Relaxed structures from a DFT study of an O vacancy near the interface of amorphous La2O3 on amorphous HfO2

They can include metastable forms and reference structures, such as a clean host or a free molecule. Learned potentials proposed many of the starting structures, and made any amorphous part.

A periodic cell (Hf40La36O133, charge +1, net moment 1 μB), relaxed in r2SCAN:
209
Lattice="11 0 0 0 11 0 0 0 24.8596" pbc="T T T"
La 1.985 9.213 0.114
O 8.293 2.277 0.334
O 4.44 6.18 0.277
La 1.265 4.65 0.36
Hf 9.828 7.089 0.389
La 7.621 10.51 0.945
O 0.701 10.845 0.87
O 0.666 7.356 0.97
La 4.372 1.95 1.109
O 8.789 8.429 1.375
O 0.345 2.996 1.523
La 7.567 4.317 1.54
O 5.883 8.561 1.555
O 9.514 5.566 1.67
O 2.912 8.617 2.068
O 6.029 0.605 2.259
O 3.731 3.825 2.355
La 4.074 6.016 2.876
La 0.745 0.798 2.972
O 3.252 0.865 3.097
O 6.392 5.711 3.091
La 4.569 9.811 3.242
O 9.456 0.117 3.35
La 7.714 7.699 3.428
La 0.93 7.965 3.49
O 8.163 3.453 3.58
La 10.616 4.286 3.709
O 1.624 5.814 3.822
La 7.562 1.21 4.036
O 9.771 7.815 4.43
La 3.447 2.788 4.535
O 6.611 9.409 4.512
O 1.12 10.074 4.521
O 0.958 2.579 4.551
O 3.84 8.174 4.956
O 4.306 4.939 5.058
O 5.75 2.244 5.273
La 6.613 4.489 5.356
La 9.887 10.072 5.707
O 7.341 6.662 5.837
O 10.006 4.37 5.888
O 8.504 0.908 6.208
La 2.663 10.479 6.284
La 2.626 6.366 6.355
O 0.712 7.697 6.446
La 9.626 6.57 6.625
La 5.664 8.211 6.553
O 2.823 1.92 6.744
La 0.474 2.614 6.923
O 5.081 10.44 7.128
O 0.566 10.868 7.223
La 6.571 1.211 7.432
O 9.141 8.828 7.648
O 1.666 4.547 7.654
O 6.485 3.533 7.915
O 4.359 5.815 7.898
O 3.099 8.666 7.858
La 3.91 3.482 8.272
La 0.669 8.817 8.546
O 9.614 6.043 8.947
O 5.936 8.108 9.097
O 0.484 2.384 9.331
La 4.388 9.957 9.409
O 7.417 0.219 9.53
O 4.494 1.373 9.537
La 7.699 4.827 9.551
La 8.077 8.907 9.688
La 0.57 4.938 9.923
La 3.987 6.611 9.98
O 1.706 7.077 10.01
O 2.107 10.313 10.003
La 9.706 0.976 10.178
O 2.884 4.045 10.368
O 10.259 9.601 10.402
O 9.062 3.336 10.527
La 2.132 1.439 10.692
O 5.876 4.116 11.109
La 6.144 1.793 11.294
O 3.927 8.581 11.571
O 7.862 5.921 11.751
La 1.318 8.847 11.777
O 8.362 1.167 12.138
O 0.095 1.352 12.207
O 7.638 9.534 12.322
O 3.859 1.639 12.357
O 0.924 4.637 12.422
O 4.412 5.893 12.353
O 10.801 7.086 12.355
La 3.141 3.914 12.773
Hf 6.36 5.152 12.822
La 9.598 3.245 12.859
La 8.68 7.664 13.083
O 2.038 10.716 13.222
O 7.181 3.303 13.337
Hf 4.237 7.7 13.333
O 6.026 0.763 13.604
O 2.232 7.474 13.588
Hf 8.03 10.961 13.624
O 6.237 7.195 13.672
Hf 0.737 6.158 13.822
Hf 3.869 0.369 13.993
Hf 0.407 0.581 14.117
O 9.871 9.88 14.116
O 4.418 9.438 14.428
O 9.578 1.525 14.544
O 5.229 4.383 14.491
O 1.348 2.267 14.629
O 10.587 4.546 14.725
O 7.893 5.821 14.825
O 2.389 5.017 14.891
Hf 6.282 2.458 14.955
O 10.307 7.234 15.019
O 4.191 1.996 15.066
O 7.648 8.967 15.435
O 4.466 7.047 15.49
O 7.486 0.777 15.677
Hf 6.569 7.12 15.745
O 2.718 10.869 15.905
Hf 1.122 3.694 15.971
Hf 9.716 8.919 16.047
O 8.066 3.336 16.068
Hf 4.126 4.879 16.12
Hf 9.369 5.402 16.143
O 10.976 0.021 16.19
Hf 3.956 9.086 16.412
O 5.12 0.016 16.495
Hf 9.281 1.436 16.652
O 5.452 3.028 16.874
O 2.906 3.424 16.879
O 0.383 5.661 16.888
O 8.678 7.176 17.038
Hf 6.831 10.254 17.042
Hf 3.754 1.52 17.159
O 10.674 2.894 17.168
O 5.954 5.584 17.247
O 2.217 8.356 17.154
O 5.767 8.441 17.231
O 8.829 10.441 17.441
Hf 1.438 10.331 17.538
O 3.351 6.032 17.64
O 10.835 8.922 17.726
Hf 7.111 3.648 17.882
O 1.839 1.358 18.045
O 8.754 4.875 18.065
O 7.913 1.817 18.22
Hf 1.432 6.609 18.266
O 3.478 10.275 18.26
O 1.416 4.501 19
Hf 4.836 6.231 18.96
O 6.253 10.323 18.995
O 4.602 1.669 19.121
O 10.109 1.035 19.18
Hf 0.562 2.622 19.168
Hf 8.948 6.532 19.163
O 8.449 8.487 19.218
Hf 9.843 10 19.328
O 10.887 6.972 19.62
O 0.916 10.274 19.556
O 4.448 4.535 19.821
O 7.031 3.418 19.896
O 6.887 6.405 19.862
Hf 4.456 10.771 19.924
O 2.733 6.641 20.079
O 4.818 7.933 20.054
Hf 6.693 8.657 20.184
O 9.933 3.302 20.33
Hf 8.436 1.85 20.369
O 1.705 2.592 20.834
Hf 5.223 2.803 20.78
Hf 2.421 4.67 20.81
O 8.466 10.719 20.812
O 3.139 9.623 21.115
O 9.141 5.898 21.224
O 10.338 9.087 21.261
O 5.716 9.948 21.413
O 0.648 5.213 21.507
Hf 1.221 9.935 21.47
O 4.104 1.043 21.642
O 6.689 1.662 21.652
Hf 3.6 7.642 21.808
O 7.57 7.955 21.838
O 3.692 3.489 22.012
Hf 10.832 7.027 21.961
Hf 7.24 5.883 22.065
O 6.024 4.2 22.249
Hf 10.096 4.073 22.281
O 9.067 2.246 22.444
O 1.548 8.12 22.438
O 2.995 5.846 22.579
Hf 8.595 9.548 22.575
O 1.076 0.429 22.685
O 5.383 6.701 22.656
Hf 2.457 2.012 22.808
Hf 5.018 10.758 23.123
O 8.286 4.558 23.275
O 0.646 3.133 23.364
O 9.73 8.066 23.424
Hf 7.235 2.616 23.489
Hf 4.503 4.772 23.605
O 4.103 8.846 23.631
O 10.644 5.735 23.691
O 6.708 9.425 23.842
O 9.068 10.75 23.994
O 3.372 0.578 24.121
O 6.08 1.009 24.212
O 3.087 3.381 24.368
La 10.466 1.453 24.573
Hf 5.6 7.8 24.615
O 5.858 3.661 24.763

A periodic cell (Hf40La36O133, charge +1, net moment 1 μB), relaxed in r2SCAN:
209
Lattice="11 0 0 0 11 0 0 0 24.8596" pbc="T T T"
La 2.003 9.134 0.128
Hf 9.764 6.841 0.229
O 8.29 2.223 0.343
O 4.691 6.177 0.316
La 1.297 4.448 0.528
O 7.811 7.103 0.779
O 0.927 10.895 0.844
La 7.543 10.757 0.922
La 4.302 1.96 1.082
O 0.179 7.833 1.111
La 7.581 4.486 1.472
O 9.873 5.278 1.526
O 5.894 8.799 1.541
O 0.358 2.779 1.561
O 2.869 8.35 2.089
O 3.383 3.865 2.245
O 5.936 0.735 2.302
La 3.961 6.014 2.829
O 9.151 0.057 2.862
La 0.63 0.726 2.938
O 3.147 0.801 3.135
O 6.285 5.72 3.113
La 4.495 9.798 3.211
La 7.538 7.732 3.431
O 8.126 3.55 3.538
La 0.82 7.937 3.493
La 10.575 4.22 3.722
O 1.515 5.784 3.849
La 7.528 1.31 3.992
O 9.612 7.84 4.354
La 3.345 2.745 4.508
O 6.464 9.396 4.53
O 0.929 10.042 4.536
O 0.866 2.478 4.564
O 4.19 4.914 5.006
O 3.714 8.229 4.988
O 5.69 2.27 5.248
La 6.489 4.526 5.33
O 7.245 6.704 5.775
La 9.789 10.011 5.785
O 9.979 4.353 5.917
O 8.464 0.9 6.124
La 2.531 6.341 6.329
La 2.568 10.442 6.252
O 0.591 7.677 6.434
La 9.533 6.539 6.604
La 5.55 8.215 6.574
O 2.772 1.911 6.715
La 0.436 2.593 6.946
O 5.012 10.46 7.137
O 0.477 10.828 7.244
La 6.523 1.214 7.407
O 1.646 4.527 7.652
O 9.063 8.811 7.665
O 4.312 5.847 7.843
O 3.003 8.696 7.848
O 6.446 3.527 7.914
La 3.87 3.482 8.26
La 0.602 8.773 8.575
O 9.619 6.018 8.912
O 5.865 8.139 9.093
O 0.502 2.371 9.35
La 4.305 9.982 9.399
O 7.421 0.257 9.515
O 4.472 1.384 9.538
La 7.715 4.804 9.563
La 7.997 8.943 9.733
La 0.559 4.929 9.941
La 3.97 6.61 9.972
O 1.694 7.076 10.015
O 2.036 10.332 10.027
La 9.726 0.964 10.207
O 2.899 4.077 10.36
O 10.203 9.571 10.414
O 9.118 3.363 10.544
La 2.133 1.452 10.75
O 5.904 4.11 11.125
La 6.152 1.793 11.305
O 3.912 8.588 11.563
O 7.842 5.991 11.706
La 1.319 8.861 11.803
O 8.377 1.185 12.149
O 0.105 1.337 12.224
O 4.441 5.911 12.343
O 7.648 9.56 12.334
O 3.893 1.658 12.371
O 0.953 4.634 12.431
O 10.819 7.078 12.361
La 3.178 3.937 12.787
Hf 6.39 5.177 12.822
La 9.64 3.241 12.89
La 8.706 7.688 13.09
O 2.07 10.742 13.223
O 7.224 3.335 13.349
Hf 4.258 7.718 13.33
O 6.058 0.788 13.62
O 2.253 7.486 13.592
Hf 8.06 10.983 13.648
O 6.258 7.214 13.675
Hf 0.762 6.164 13.835
Hf 3.903 0.39 14.016
O 9.905 9.888 14.122
Hf 0.443 0.585 14.154
O 4.442 9.454 14.422
O 5.256 4.409 14.49
O 9.61 1.526 14.565
O 1.37 2.289 14.631
O 10.616 4.562 14.736
O 7.931 5.851 14.82
O 2.421 5.034 14.893
Hf 6.319 2.489 14.966
O 10.344 7.251 15.026
O 4.223 2.026 15.076
O 7.679 8.988 15.436
O 4.49 7.074 15.489
O 7.516 0.808 15.693
Hf 6.595 7.138 15.748
O 2.742 10.886 15.905
Hf 1.158 3.715 15.983
O 8.099 3.368 16.084
Hf 4.163 4.899 16.134
Hf 9.748 8.931 16.066
O 0.013 0.032 16.204
Hf 9.401 5.421 16.155
Hf 3.986 9.101 16.414
O 5.145 0.031 16.481
Hf 9.315 1.455 16.696
O 5.486 3.053 16.882
O 2.942 3.444 16.887
O 0.419 5.678 16.896
O 8.711 7.196 17.045
Hf 6.861 10.276 17.042
Hf 3.796 1.542 17.172
O 10.711 2.922 17.175
O 5.984 5.606 17.231
O 2.255 8.376 17.17
O 5.797 8.461 17.236
O 8.858 10.451 17.442
O 3.389 6.053 17.646
Hf 1.478 10.348 17.555
O 10.874 8.943 17.743
Hf 7.138 3.686 17.898
O 1.883 1.381 18.049
O 8.797 4.894 18.079
O 7.928 1.843 18.234
Hf 1.475 6.615 18.286
O 3.519 10.3 18.268
O 1.464 4.516 19.004
Hf 4.87 6.269 18.979
O 6.296 10.354 18.991
O 10.144 1.059 19.105
O 4.65 1.691 19.129
Hf 0.613 2.639 19.175
Hf 8.966 6.551 19.181
O 8.505 8.52 19.223
Hf 9.888 10.027 19.341
O 10.928 6.983 19.643
O 0.965 10.305 19.575
O 4.511 4.56 19.827
O 6.912 6.47 19.779
O 7.078 3.453 19.909
Hf 4.5 10.791 19.94
O 2.767 6.651 20.098
O 4.831 7.969 20.075
Hf 6.722 8.662 20.157
Hf 8.473 1.872 20.374
O 9.995 3.277 20.373
O 1.761 2.606 20.837
Hf 5.276 2.823 20.79
Hf 2.48 4.696 20.823
O 8.557 10.771 20.842
O 9.183 5.882 21.239
O 3.207 9.661 21.185
O 10.394 9.094 21.267
O 5.782 9.978 21.404
O 0.688 5.191 21.5
Hf 1.273 9.944 21.485
O 4.16 1.062 21.646
O 6.747 1.691 21.652
O 7.598 7.976 21.799
Hf 10.9 7.028 21.916
Hf 3.681 7.665 21.892
O 3.753 3.517 22.006
Hf 7.309 5.897 22.148
Hf 10.16 4.064 22.322
O 6.106 4.192 22.322
O 9.089 2.26 22.484
O 1.585 8.14 22.483
O 3.034 5.863 22.621
O 5.417 6.693 22.634
Hf 8.629 9.536 22.581
O 1.097 0.457 22.661
Hf 2.515 2.014 22.787
Hf 5.029 10.687 23.129
O 9.678 7.94 23.344
O 0.674 3.107 23.406
O 8.384 4.599 23.403
Hf 7.25 2.631 23.509
Hf 4.56 4.813 23.622
O 10.824 5.737 23.713
O 4.203 8.811 23.675
O 6.8 9.46 23.811
O 3.399 0.574 24.102
O 9.221 10.556 24.116
O 6.081 1.009 24.201
O 3.131 3.37 24.334
La 10.499 1.374 24.548
Hf 5.966 7.729 24.675
O 5.873 3.638 24.828

A periodic cell (Hf40La36O133, charge +2), relaxed in r2SCAN:
209
Lattice="11 0 0 0 11 0 0 0 24.8596" pbc="T T T"
La 1.94 9.13 0.128
Hf 9.737 6.8 0.193
O 8.301 2.27 0.319
O 4.568 6.204 0.352
O 7.685 6.939 0.46
La 1.328 4.445 0.576
O 0.91 10.907 0.843
La 7.549 10.816 0.933
La 4.281 1.967 1.095
O 0.107 7.836 1.117
La 7.549 4.458 1.531
O 0.343 2.796 1.566
O 9.788 5.308 1.564
O 5.914 8.788 1.621
O 2.842 8.396 2.079
O 3.358 3.869 2.242
O 5.922 0.756 2.301
O 9.125 0.097 2.835
La 0.604 0.734 2.947
La 3.934 6.034 2.856
O 3.132 0.821 3.116
O 6.268 5.742 3.12
La 4.46 9.819 3.243
La 7.505 7.754 3.509
La 0.785 7.952 3.496
O 8.088 3.532 3.596
La 10.546 4.225 3.744
O 1.486 5.793 3.813
La 7.489 1.287 4.042
O 9.594 7.875 4.377
La 3.32 2.751 4.516
O 0.922 10.059 4.549
O 0.841 2.483 4.571
O 6.457 9.441 4.563
O 4.161 4.91 5.013
O 3.717 8.207 4.968
O 5.655 2.272 5.265
La 6.457 4.526 5.367
O 7.228 6.728 5.769
La 9.784 10.026 5.824
O 9.982 4.374 5.935
O 8.455 0.911 6.162
La 2.515 6.351 6.338
La 2.548 10.463 6.283
O 0.577 7.686 6.44
La 9.52 6.554 6.622
La 5.518 8.22 6.606
O 2.748 1.916 6.724
La 0.42 2.609 6.962
O 4.99 10.468 7.149
O 0.465 10.838 7.276
La 6.502 1.219 7.438
O 1.647 4.538 7.657
O 9.063 8.815 7.687
O 4.318 5.867 7.827
O 3.003 8.692 7.849
O 6.439 3.549 7.891
La 3.862 3.493 8.255
La 0.594 8.765 8.593
O 9.622 6.025 8.921
O 5.855 8.147 9.101
O 0.499 2.388 9.362
La 4.298 9.992 9.417
O 7.41 0.254 9.526
O 4.482 1.397 9.528
La 7.714 4.802 9.559
La 7.988 8.942 9.752
La 0.565 4.945 9.948
La 3.974 6.615 9.968
O 1.698 7.08 10.016
O 2.03 10.339 10.029
La 9.728 0.955 10.196
O 2.906 4.093 10.353
O 10.199 9.562 10.431
O 9.083 3.335 10.534
La 2.129 1.462 10.747
O 5.907 4.113 11.122
La 6.166 1.797 11.304
O 3.91 8.595 11.563
O 7.858 5.983 11.703
La 1.324 8.862 11.81
O 8.387 1.172 12.147
O 0.109 1.337 12.221
O 4.453 5.917 12.337
O 7.643 9.55 12.338
O 3.897 1.656 12.364
O 0.961 4.625 12.427
O 10.832 7.066 12.354
La 3.192 3.943 12.769
Hf 6.401 5.178 12.815
La 9.642 3.236 12.873
La 8.721 7.681 13.081
O 2.072 10.738 13.231
O 7.236 3.333 13.345
Hf 4.267 7.719 13.326
O 6.065 0.79 13.618
O 2.264 7.479 13.591
Hf 8.058 10.975 13.642
O 6.269 7.215 13.668
Hf 0.773 6.157 13.829
Hf 3.907 0.393 14.006
Hf 0.443 0.587 14.146
O 9.904 9.887 14.122
O 4.454 9.459 14.418
O 5.266 4.402 14.476
O 9.61 1.531 14.565
O 1.38 2.278 14.635
O 10.625 4.55 14.73
O 7.933 5.845 14.814
O 2.43 5.021 14.889
Hf 6.332 2.488 14.963
O 10.351 7.249 15.016
O 4.237 2.02 15.077
O 4.503 7.076 15.481
O 7.682 8.981 15.451
O 7.519 0.801 15.698
Hf 6.597 7.132 15.74
O 2.76 10.889 15.911
Hf 1.164 3.707 15.98
O 8.104 3.364 16.088
Hf 4.174 4.875 16.116
Hf 9.403 5.404 16.135
Hf 9.76 8.928 16.056
O 0.016 0.03 16.202
Hf 4.002 9.102 16.405
O 5.16 0.018 16.493
Hf 9.314 1.455 16.678
O 5.5 3.055 16.878
O 2.949 3.433 16.884
O 0.416 5.675 16.894
O 8.737 7.188 17.037
Hf 6.875 10.262 17.041
Hf 3.805 1.538 17.161
O 10.721 2.901 17.177
O 5.994 5.603 17.228
O 2.265 8.377 17.151
O 5.797 8.439 17.259
Hf 1.488 10.347 17.545
O 8.868 10.461 17.454
O 3.392 6.042 17.609
O 10.882 8.938 17.736
Hf 7.149 3.688 17.911
O 1.894 1.373 18.053
O 8.815 4.884 18.066
O 7.943 1.855 18.255
Hf 1.497 6.636 18.251
O 3.531 10.285 18.275
Hf 4.854 6.271 18.942
O 1.473 4.513 18.994
O 6.302 10.343 18.997
O 4.669 1.699 19.116
Hf 9.044 6.559 19.125
O 10.15 1.054 19.181
Hf 0.624 2.639 19.174
O 8.519 8.503 19.219
Hf 9.899 10.023 19.344
O 10.976 7.002 19.633
O 0.973 10.3 19.56
O 4.549 4.562 19.799
O 6.973 6.395 19.802
O 7.121 3.498 19.95
Hf 4.515 10.809 19.927
O 2.81 6.665 20.024
O 4.935 7.871 20.184
Hf 6.769 8.693 20.182
Hf 8.492 1.869 20.384
O 10.009 3.301 20.368
O 1.769 2.615 20.833
Hf 5.276 2.817 20.791
Hf 2.506 4.715 20.784
O 8.517 10.715 20.842
O 3.219 9.648 21.13
O 9.237 5.906 21.189
O 10.41 9.104 21.267
O 5.777 9.971 21.416
O 0.745 5.219 21.527
Hf 1.29 9.949 21.467
O 4.166 1.066 21.64
O 6.754 1.683 21.642
O 7.607 7.921 21.822
Hf 7.277 5.819 21.864
Hf 10.917 7.047 21.902
Hf 3.73 7.719 21.903
O 3.747 3.527 21.997
Hf 10.185 4.074 22.3
O 6.074 4.168 22.28
O 1.627 8.133 22.447
O 9.107 2.266 22.477
O 3.164 5.908 22.534
Hf 8.621 9.518 22.608
O 1.115 0.454 22.654
Hf 2.508 2.036 22.78
O 5.641 6.637 22.855
Hf 5.043 10.726 23.135
O 8.355 4.645 23.248
O 9.725 7.966 23.347
O 0.686 3.112 23.404
Hf 7.266 2.662 23.484
Hf 4.582 4.822 23.64
O 10.823 5.729 23.723
O 4.2 8.816 23.663
O 6.779 9.461 23.85
O 3.41 0.59 24.098
O 9.205 10.582 24.107
O 6.091 1.05 24.194
O 3.135 3.393 24.335
La 10.505 1.39 24.539
O 5.898 3.687 24.809
Hf 5.879 7.765 24.762

A periodic cell (Hf40La36O133), relaxed in r2SCAN:
209
Lattice="11 0 0 0 11 0 0 0 24.8596" pbc="T T T"
La 2.013 9.187 0.102
La 1.265 4.672 0.325
O 4.402 6.168 0.287
O 8.28 2.176 0.364
Hf 9.773 7.113 0.371
O 0.662 7.343 0.897
La 7.627 10.515 0.911
O 0.724 10.83 0.87
La 4.376 1.931 1.103
O 8.911 8.512 1.434
O 0.326 3.012 1.506
La 7.602 4.343 1.464
O 5.953 8.51 1.579
O 9.518 5.636 1.732
O 2.929 8.577 2.068
O 6.03 0.574 2.252
O 3.702 3.801 2.357
La 4.065 5.994 2.856
La 0.772 0.792 2.967
O 3.271 0.829 3.129
O 6.39 5.678 3.073
La 4.598 9.778 3.236
O 9.506 0.14 3.397
La 7.729 7.673 3.396
La 0.855 7.963 3.383
O 8.191 3.463 3.546
La 10.616 4.275 3.69
O 1.613 5.857 3.804
La 7.59 1.228 3.999
O 0.981 2.577 4.544
La 3.467 2.768 4.538
O 9.763 7.825 4.456
O 6.638 9.382 4.507
O 1.12 10.031 4.492
O 4.303 4.931 5.048
O 3.879 8.194 4.994
O 5.78 2.241 5.253
La 6.627 4.491 5.299
La 9.886 10.065 5.687
O 7.348 6.644 5.824
O 10.016 4.363 5.879
O 8.496 0.908 6.189
La 2.671 10.455 6.248
La 2.625 6.383 6.33
O 0.704 7.681 6.489
La 5.702 8.216 6.547
La 9.629 6.562 6.624
O 2.84 1.919 6.744
La 0.491 2.612 6.911
O 5.086 10.446 7.121
O 0.577 10.869 7.196
La 6.577 1.217 7.412
O 1.672 4.549 7.646
O 9.117 8.825 7.651
O 6.474 3.53 7.928
O 4.348 5.833 7.893
O 3.082 8.693 7.861
La 3.915 3.495 8.265
La 0.665 8.836 8.544
O 9.611 6.03 8.947
O 5.93 8.117 9.104
O 0.477 2.39 9.326
La 4.38 9.974 9.394
O 7.414 0.231 9.531
O 4.485 1.382 9.545
La 7.691 4.829 9.55
La 8.07 8.918 9.693
La 0.572 4.945 9.912
La 3.98 6.629 9.974
O 1.7 7.09 10.014
O 2.1 10.33 10.011
La 9.701 0.988 10.186
O 2.881 4.053 10.364
O 10.251 9.615 10.404
O 9.047 3.338 10.536
La 2.132 1.454 10.693
O 5.869 4.12 11.111
La 6.144 1.798 11.294
O 3.923 8.594 11.567
O 7.849 5.94 11.744
La 1.311 8.862 11.777
O 8.361 1.174 12.146
O 0.093 1.359 12.21
O 4.407 5.905 12.346
O 7.635 9.543 12.331
O 3.858 1.652 12.359
O 0.919 4.647 12.414
O 10.793 7.1 12.354
La 3.139 3.925 12.772
Hf 6.355 5.16 12.82
La 9.599 3.249 12.869
La 8.672 7.673 13.093
O 2.036 10.727 13.224
O 7.182 3.315 13.337
Hf 4.232 7.712 13.33
O 6.025 0.774 13.605
O 2.227 7.486 13.582
Hf 8.034 10.969 13.636
O 6.229 7.199 13.672
Hf 0.732 6.168 13.817
Hf 3.868 0.38 13.996
Hf 0.408 0.59 14.129
O 9.871 9.887 14.123
O 4.415 9.449 14.422
O 5.217 4.387 14.481
O 9.583 1.532 14.553
O 1.345 2.283 14.623
O 10.584 4.562 14.722
O 7.897 5.837 14.826
O 2.382 5.031 14.879
Hf 6.281 2.466 14.956
O 10.312 7.243 15.022
O 4.187 2.006 15.067
O 7.647 8.973 15.432
O 4.453 7.066 15.481
O 7.489 0.787 15.675
Hf 6.559 7.123 15.746
O 2.715 10.877 15.905
Hf 1.122 3.71 15.97
O 8.062 3.345 16.065
Hf 4.118 4.894 16.119
Hf 9.715 8.924 16.061
O 10.984 0.029 16.195
Hf 9.377 5.426 16.152
Hf 3.952 9.099 16.411
O 5.119 0.026 16.484
Hf 9.285 1.446 16.675
O 5.449 3.023 16.874
O 2.905 3.432 16.873
O 0.39 5.668 16.889
O 8.68 7.19 17.044
Hf 6.83 10.263 17.035
Hf 3.764 1.53 17.169
O 10.679 2.911 17.164
O 5.931 5.577 17.194
O 2.225 8.372 17.175
O 5.76 8.452 17.224
O 8.828 10.44 17.432
Hf 1.443 10.343 17.549
O 3.337 6.041 17.634
O 10.846 8.929 17.733
Hf 7.103 3.67 17.872
O 1.848 1.372 18.047
O 8.761 4.881 18.062
O 7.897 1.827 18.21
Hf 1.421 6.61 18.293
O 3.487 10.305 18.264
O 1.419 4.508 19.001
Hf 4.833 6.254 18.96
O 6.254 10.329 18.983
O 10.113 1.051 19.106
O 4.613 1.687 19.138
Hf 0.575 2.632 19.167
Hf 8.89 6.52 19.198
O 8.474 8.506 19.225
Hf 9.848 10.012 19.329
O 6.843 6.512 19.617
O 10.86 6.959 19.649
O 0.922 10.292 19.569
O 4.456 4.556 19.831
O 7.034 3.432 19.876
Hf 4.468 10.785 19.939
O 2.706 6.638 20.089
O 4.769 7.954 20.059
Hf 6.674 8.623 20.132
O 9.949 3.289 20.334
Hf 8.44 1.864 20.353
O 1.731 2.599 20.833
Hf 5.258 2.836 20.787
Hf 2.429 4.674 20.825
O 8.498 10.762 20.799
O 3.149 9.648 21.149
O 9.076 5.868 21.291
O 10.333 9.097 21.262
O 5.748 9.956 21.4
O 0.636 5.199 21.495
Hf 1.222 9.934 21.48
O 6.71 1.678 21.638
O 4.126 1.053 21.655
Hf 3.602 7.633 21.835
O 7.544 7.939 21.786
Hf 10.819 7.015 21.941
O 3.731 3.502 22.021
Hf 10.1 4.06 22.298
O 6.115 4.22 22.319
O 9.071 2.232 22.439
O 1.534 8.117 22.442
Hf 7.317 5.943 22.466
Hf 8.559 9.543 22.535
O 2.977 5.831 22.599
O 5.359 6.677 22.644
O 1.086 0.439 22.683
Hf 2.485 2.005 22.805
Hf 5.007 10.708 23.117
O 0.653 3.125 23.358
O 9.664 8.03 23.381
Hf 7.245 2.576 23.5
O 8.371 4.466 23.47
Hf 4.519 4.767 23.62
O 4.108 8.812 23.613
O 10.658 5.737 23.681
O 6.697 9.412 23.842
O 9.088 10.719 23.959
O 3.37 0.554 24.124
O 6.072 0.977 24.192
O 3.089 3.36 24.366
La 10.479 1.434 24.566
Hf 5.651 7.741 24.638
O 5.842 3.612 24.792
